{"compound": "dimercury difluoride", "space_group": "I4/mmm, tetragonal", "method": "LDA", "remark": "without LO-TO splitting", "highest phonon wavenumber at q = 0 (without LO–TO splitting) [1/cm]": 343}